Within HSE06, the Mg2Ag3In (010) surface in #65 (slab thickness = 13.9 Å) is found to have a mean density of states in a window of roughly ±0.2 eV centred on E_F of 0.277 states/eV per atom.
Within LDA, the L12 TiIr3 (111) surface in #221 (slab thickness = 8.9 Å) is found to have a mean density of states in a window of roughly ±0.2 eV centred on E_F of 1.183 states/eV per atom.
the Ta4Mo3 (0001) surface in #166 (slab thickness = 6.5 Å) was studied in HSE03 (remark: doubtful), where its mean density of states in a window of roughly ±0.2 eV centred on E_F equals 1.074 states/eV per atom.
Within BLYP, the BaIrRhP2 (100) surface in #119 (slab thickness = 7.8 Å) is found to have a mean density of states in a window of roughly ±0.2 eV centred on E_F of 0.310 states/eV per atom.
the Y4CuIn (110) surface in #11 (slab thickness = 8.3 Å) was studied in r2SCAN+SOC, where its mean density of states in a window of roughly ±0.2 eV centred on E_F equals 0.905 states/eV per atom.
Within vdW-DF3-opt2, the LaYFe2CGe2 (010) surface in #8 (slab thickness = 4.0 Å) is found to have a mean density of states in a window of roughly ±0.2 eV centred on E_F of 0.748 states/eV per atom.
the Pd3AuBi2Sb6 (0001) surface in #148 (slab thickness = 11.1 Å) was studied in LDA, where its mean density of states in a window of roughly ±0.2 eV centred on E_F equals 0.483 states/eV per atom.
Within PBEsol, a (110) film of Y3ScIn4 (about 10 Å thick, with Al for the outermost In) is found to have a mean density of states in a window of roughly ±0.2 eV centred on E_F of 0.728 states/eV per atom.
Ti2Rh in #63 was studied in r2SCAN, where its mean density of states in a window of roughly ±0.2 eV centred on E_F equals 0.832 states/eV per atom.
the TiTaNbIr (110) surface in #216 (slab thickness = 6.7 Å) was studied in BLYP, where its mean density of states in a window of roughly ±0.2 eV centred on E_F equals 1.182 states/eV per atom.
the PdCu4 (010) surface in #12 (slab thickness = 5.5 Å) was studied in r2SCAN (remark: doubtful), where its mean density of states in a window of roughly ±0.2 eV centred on E_F equals 0.406 states/eV per atom.
Within LDA, the (001) surface of MoAl in Fd-3m (9.3 Å film) (remark: doubtful) is found to have a mean density of states in a window of roughly ±0.2 eV centred on E_F of 0.514 states/eV per atom.
HfCu2 in #191 was studied in HSE06, where its mean density of states in a window of roughly ±0.2 eV centred on E_F equals 0.335 states/eV per atom and its ⟨v_F⟩ equals 5.692 10⁵ m/s.
the W2RuIr4Cu (11-20) surface in #156 (slab thickness = 4.1 Å) was studied in PBEsol, where its mean density of states in a window of roughly ±0.2 eV centred on E_F equals 1.375 states/eV per atom.
the Ta4Ga2N (010) surface in #55 (slab thickness = 14.7 Å) was studied in r2SCAN, where its mean density of states in a window of roughly ±0.2 eV centred on E_F equals 0.469 states/eV per atom.
Within HISS, YAgAl4Ge2 in R-3m is found to have a mean density of states in a window of roughly ±0.2 eV centred on E_F of 0.152 states/eV per atom.